Computed values

According to RPBE//r2SCAN+rVV10, the removal of one surface atom as SiF3(g) on Si(110), with one H on each top Si atom, after adsorbing 3.2 HF per nm² (1.25 nm² cell) (remark: not checked against measurements; a rebuilt layer, which a real surface needn't reach; an upper bound) has a removal energy (at the easiest site found, with any ligands taken from the surface) of 2.39 eV.

According to rev-vdW-DF2//r2SCAN+rVV10, the removal of one surface atom as AlF3(g) on initially clean α-Al2O3(0001) after 1:2 replacement of oxygen by fluorine (5.1 O nm⁻² replaced) (in-plane supercell area: 1.37 nm2) (remark: not checked against measurements; an upper bound) has a removal energy (at the easiest site found, with any ligands taken from the surface) of 3.54 eV.

According to r2SCAN+rVV10, the removal of one surface atom as Cu(g) on copper (111) surface, bare before adsorption, with 1.5 × 10¹⁴ S atoms/cm² adsorbed (in-plane supercell area: 0.66 nm2) (remark: not checked against measurements; an upper bound) has a removal energy (at the easiest site found, with any ligands taken from the surface) of 4.75 eV.

At the r2SCAN+rVV10 level, the removal of one surface atom as AlH3(g) on initially bare Al(111), after adsorbing 3.6 H per nm² (0.83 nm² cell) (remark: not checked against measurements; an upper bound) shows a removal energy (at the easiest site found, with any ligands taken from the surface) of 1.54 eV.

According to rev-vdW-DF2//r2SCAN+rVV10, the removal of one surface atom as RuO3(g) on ruthenium (10-10) surface, bare before adsorption, with 8.7 × 10¹⁴ O atoms/cm² adsorbed (in-plane supercell area: 0.92 nm2) (remark: not checked against measurements; an upper bound; r2SCAN+rVV10's magnetism here may be an artefact) has a removal energy (at the easiest site found, with any ligands taken from the surface) of 7.79 eV.

At the rev-vdW-DF2//r2SCAN+rVV10 level, the removal of one surface atom as AlI3(g) on initially clean NiAl(110) after adsorption of 13.0 I atoms per nm² (in-plane supercell area: 0.92 nm2) (remark: not checked against measurements; a rebuilt layer, which a real surface needn't reach; an upper bound) shows a removal energy (at the easiest site found, with any ligands taken from the surface) of -0.37 eV.

At the r2SCAN+rVV10 level, the removal of one surface atom as AsCl3(g) on initially clean GaAs(110) after adsorption of 4.4 Cl atoms per nm² (in-plane supercell area: 1.35 nm2) (remark: not checked against measurements; a rebuilt layer, which a real surface needn't reach; an upper bound) shows a removal energy (at the easiest site found, with any ligands taken from the surface) of 6.08 eV.

According to rev-vdW-DF2//r2SCAN+rVV10, the removal of one surface atom as AlF3(g) on NH2/NH3-terminated AlN(0001) (3:1, one ligand on every top Al) after NH2-to-F exchange at 9.0 sites/nm² (in-plane supercell area: 1.00 nm2) (remark: not checked against measurements; an upper bound; the polar slab has an unscreened field) has a removal energy (at the easiest site found, with any ligands taken from the surface) of 7.27 eV.